DFT results

CaMnAsH (P4/nmm) (at 10 GPa) was studied in HSE06, where its DOS near E_F (about ±0.2 eV) equals 0.183 states/eV per atom, its DOS spin polarization near E_F equals -30.90 % and its highest spin magnetic moment among all atomic sites equals 2.691 μB.

Within v2-sregTM, orthorhombic Au2In3Bi2 (Fmm2) is found to have a DOS near E_F (about ±0.2 eV) of 0.435 states/eV per atom.

cubic MnFe7 (Im-3m) was studied in r2SCAN, where its DOS near E_F (about ±0.2 eV) equals 0.683 states/eV per atom, its DOS spin polarization near E_F equals -61.00 % and its highest spin magnetic moment among all atomic sites equals 3.434 μB.

rhombohedral CrB2 (R-3m) (+2.4% biaxial strain in the (10-10) plane, other dimensions held) was studied in HSE06, where its DOS near E_F (about ±0.2 eV) equals 0.215 states/eV per atom.

Within PBEsol, PrAgAl3 (I4mm) (+0.75% biaxial strain in the (100) plane) is found to have a DOS near E_F (about ±0.2 eV) of 1.781 states/eV per atom, a DOS spin polarization near E_F of 81.72 %, a highest spin magnetic moment among all atomic sites of 2.102 μB, a total energy per atom referenced to zero strain of 0.956 meV/atom and a half-trace of the in-plane stress tensor (compression negative) of 1.035 GPa.

gray As was studied in MS-B86bl (remark: doubtful: the k-mesh, or the interpolation on it, may be too coarse), where its DOS near E_F (about ±0.2 eV) equals 0.101 states/eV per atom.

Within LDA, hexagonal TiVIr6 (P-6m2) (at 10 GPa) is found to have a DOS near E_F (about ±0.2 eV) of 0.604 states/eV per atom.

Within LDA, Laves phase RbBi2 (remark: doubtful: the k-mesh, or the interpolation on it, may be too coarse) is found to have a DOS near E_F (about ±0.2 eV) of 0.311 states/eV per atom.

Within PBEsol+D3(BJ), HgCu5 (Amm2) is found to have a DOS near E_F (about ±0.2 eV) of 0.284 states/eV per atom.

rhombohedral Y4Ag2ZnGa (R-3m) (+3.38% shear strain between [1-100] and [11-20]) was studied in LDA, where its DOS near E_F (about ±0.2 eV) equals 0.950 states/eV per atom.

Within r2SCAN+D3(BJ), tetragonal Nb8Rh (I4/mmm) is found to have a DOS near E_F (about ±0.2 eV) of 0.816 states/eV per atom.

monoclinic HfZrTaSe6 (Cm) was studied in optB88-vdW, where its DOS near E_F (about ±0.2 eV) equals 0.348 states/eV per atom.

monoclinic VSnTiS6 (Cm) was studied in rev-vdW-DF2 (remark: doubtful), where its DOS near E_F (about ±0.2 eV) equals 0.431 states/eV per atom.

Within PBEsol, trigonal MgHf2Ni4Al (P-3m1) is found to have a DOS near E_F (about ±0.2 eV) of 0.634 states/eV per atom.

Within r2SCAN-L, tetragonal InGaAlP3 (I4mm) (on the lattice of InGaAlAs3) is found to have a DOS near E_F (about ±0.2 eV) of 0.336 states/eV per atom.

tetragonal ZnOsPd6 (P4/mmm) was studied in SCAN, where its DOS near E_F (about ±0.2 eV) equals 0.842 states/eV per atom.

Within HSE06, tetragonal CoIn6 (P4/mmm) is found to have a DOS near E_F (about ±0.2 eV) of 0.482 states/eV per atom.

hexagonal Zr3Ti3Sn2Ge (P-62m) was studied in optB88-vdW, where its DOS near E_F (about ±0.2 eV) equals 0.575 states/eV per atom.

Within OFR2, tetragonal Ca2Rh (I4/mcm) is found to have a DOS near E_F (about ±0.2 eV) of 0.576 states/eV per atom.

Within LDA, cubic Rh2AgGe (Fm-3m) is found to have a DOS near E_F (about ±0.2 eV) of 0.423 states/eV per atom and a mean Fermi speed of 4.834 10⁵ m/s.

cubic HfNbF6 (Fm-3m) was studied in LAK, where its DOS near E_F (about ±0.2 eV) equals 1.400 states/eV per atom.

Within PBEsol, orthorhombic Sc4O (Cmce) is found to have a DOS near E_F (about ±0.2 eV) of 1.585 states/eV per atom.

rhombohedral CuAuSn (R-3m) was studied in r2SCAN, where its DOS near E_F (about ±0.2 eV) equals 0.340 states/eV per atom.

Ag2MoBr6 (R-3) (+1% uniaxial strain along [11-20]) was studied in BEEF-vdW, where its DOS near E_F (about ±0.2 eV) equals 0.546 states/eV per atom, its DOS spin polarization near E_F equals 98.79 % and its highest spin magnetic moment among all atomic sites equals 1.930 μB.

tetragonal Ag8Ge (I4/mmm) (on the lattice of Pd8Ge) was studied in r2SCAN, where its DOS near E_F (about ±0.2 eV) equals 0.227 states/eV per atom, its VRH shear modulus G equals 49.01 GPa, its modulus of elasticity (Hill average) equals 137.0 GPa, its c11 equals 322.7 GPa, its c12 equals 143.9 GPa and its c13 equals 205.7 GPa.

Within LDA, trigonal Y3Zn2Ga (P-3m1) (+0.8% biaxial strain in the (0001) plane) is found to have a DOS near E_F (about ±0.2 eV) of 0.933 states/eV per atom.

Within r2SCAN, In2BiSb (P21/m) (-0.75% biaxial strain in the (100) plane) (remark: doubtful: it relaxed to a cell whose proportions differ from the given one's by over 8%) is found to have a DOS near E_F (about ±0.2 eV) of 0.274 states/eV per atom, a total energy per atom referenced to zero strain of 0.232 meV/atom and a half-trace of the in-plane stress tensor (compression negative) of -0.282 GPa.

Mg2CoAl (P63/mmc) was studied in HSE12, where its DOS near E_F (about ±0.2 eV) equals 0.450 states/eV per atom.

tetragonal NiIr7 (I4/mmm) was studied in optB86b-vdW, where its DOS near E_F (about ±0.2 eV) equals 1.217 states/eV per atom.

Within r2SCAN+SOC, tetragonal SrAu2Ga2 (P4/nmm) (at 1 GPa) is found to have a DOS near E_F (about ±0.2 eV) of 0.406 states/eV per atom.

Within PBEsol, hexagonal HfWSi (P-62m) is found to have a DOS near E_F (about ±0.2 eV) of 0.951 states/eV per atom.

monoclinic Co3PdGe4 (C2/m) was studied in BEEF-vdW, where its DOS near E_F (about ±0.2 eV) equals 0.644 states/eV per atom.